First-principles data

According to GGA-PBE, Cs2ClBr (C2/m) (+0.8% biaxial strain in the (001) plane) has a strain energy of 0.286 meV/atom and a mean in-plane normal stress in the tension-positive convention of 0.157 GPa. At the GGA-PBEsol level, SiGe5N8 (Pm) (+1.5% biaxial strain in the (010) plane, other dimensions held) shows a strain energy of 7.172 meV/atom and a mean in-plane normal stress in the tension-positive convention of 6.777 GPa. At the MACE-MPA-0+D3(BJ) (machine-learned potential) level, CdZn2S2Se (P3m1) (+1.2% biaxial strain in the (0001) plane) shows a strain energy of 2.072 meV/atom and a mean in-plane normal stress in the tension-positive convention of 1.228 GPa. At the PET-OMAD-S (machine-learned potential) level, HfTi3Si3Ge (Pm) (-0.8% biaxial strain in the (010) plane) shows a strain energy of 1.630 meV/atom and a mean in-plane normal stress in the tension-positive convention of -2.097 GPa. According to GFN1-xTB (tight binding), gallium aluminum phosphide (GaAlP2) (R3m) (-4.5% biaxial strain in the (0001) plane) has a strain energy of 36.38 meV/atom and a mean in-plane normal stress in the tension-positive convention of -6.163 GPa. At the GFN1-xTB (tight binding) level, Sn5SiGe6 (P3m1) (+2% biaxial strain in the (11-20) plane) shows a strain energy of 7.223 meV/atom and a mean in-plane normal stress in the tension-positive convention of 2.103 GPa. At the MACE-MPA-0 (machine-learned potential) level, Ni6AuCu2Sn3 intermetallic (P-3m1) (+1% biaxial strain in the (0001) plane) shows a strain energy of 2.346 meV/atom and a mean in-plane normal stress in the tension-positive convention of 2.682 GPa. According to RPBE, In4SbAs3 (P-43m) (+3% biaxial strain in the (001) plane) has a strain energy of 10.22 meV/atom and a mean in-plane normal stress in the tension-positive convention of 1.668 GPa. At the LDA level, P-AuBr (+2% uniaxial strain along [100], other dimensions held) shows a strain energy of 1.049 meV/atom and a uniaxial stress σ (positive in tension) of 0.685 GPa. At the GGA-PBE level, InScNP (P3m1) (+0.75% biaxial strain in the (0001) plane) shows a strain energy of 1.077 meV/atom and a mean in-plane normal stress in the tension-positive convention of 1.230 GPa. According to SevenNet-l3i5 (machine-learned potential), RuCo3 (R-3m) (-3% biaxial strain in the (0001) plane) has a strain energy of 33.04 meV/atom and a mean in-plane normal stress in the tension-positive convention of -16.22 GPa. According to revPBE+D3(BJ), ZnSe (P4/nmm) (-1.5% biaxial strain in the (001) plane) has a strain energy of 1.925 meV/atom and a mean in-plane normal stress in the tension-positive convention of -1.032 GPa. According to CHGNet 0.3.0+D3(BJ) (machine-learned potential), zincblende InSb (F-43m) (+0.8% uniaxial strain along [111]) has a strain energy of -0.036 meV/atom and a uniaxial stress σ (positive in tension) of -0.042 GPa. According to GFN1-xTB (tight binding), SnSiGe2 (Pm) (+1.5% biaxial strain in the (100) plane, other dimensions held) has a strain energy of 5.196 meV/atom and a mean in-plane normal stress in the tension-positive convention of 2.076 GPa. According to PET-OMAD-S (machine-learned potential), magnesium aluminum nitride (Mg3Al2N4) (C2/c) (-1.2% uniaxial strain along [100]) has a strain energy of 0.631 meV/atom and a uniaxial stress σ (positive in tension) of -1.577 GPa. According to MACE-MPA-0 (machine-learned potential), tin germanide (SnGe) (Pm) (+3.38% shear strain between [010] and [001]) has a strain energy of 1.654 meV/atom and a shear stress of 0.543 GPa. According to GGA-PBEsol, Ge2Sb2Te5 (Cm) (+1.2% uniaxial strain along [001]) has a strain energy of 0.911 meV/atom and a uniaxial stress σ (positive in tension) of 0.830 GPa. At the GGA-PBE level, MgHgSe2 (R3m) (+1.6% biaxial strain in the (0001) plane) shows a strain energy of 3.661 meV/atom and a mean in-plane normal stress in the tension-positive convention of 1.270 GPa. According to GGA-PBEsol, an atomically thin sheet of WRe2S3Se3 (-2% biaxial strain in its plane) has a strain energy of 10.41 meV/atom and an average in-plane stress σ2D (+ tensile, − compressive) of -2.808 N/m. At the PBE+D3(BJ) level, AsNbO4 (Pmn2_1) (+2.4% uniaxial strain along [001], other dimensions held) shows a strain energy of 0.699 meV/atom and a uniaxial stress σ (positive in tension) of 0.953 GPa. According to SevenNet-l3i5 (machine-learned potential), SnSi7C8 (P3m1) (-3% uniaxial strain along [11-20]) has a strain energy of 9.770 meV/atom and a uniaxial stress σ (positive in tension) of -9.237 GPa. According to GGA-PBEsol, Ge5Si3 (P3m1) (+0.8% uniaxial strain along [1-100]) has a strain energy of 0.613 meV/atom and a uniaxial stress σ (positive in tension) of 1.131 GPa. According to rev-vdW-DF2, indium gallium selenide (InGa3Se4) (Cm) (+0.8% biaxial strain in the (100) plane) has a strain energy of 0.851 meV/atom and a mean in-plane normal stress in the tension-positive convention of 0.725 GPa. According to MACE-MPA-0 (machine-learned potential), copper manganese antimonide (CuMnSb) (I-4m2) (+2% biaxial strain in the (100) plane) has a strain energy of 4.239 meV/atom and a mean in-plane normal stress in the tension-positive convention of 1.774 GPa.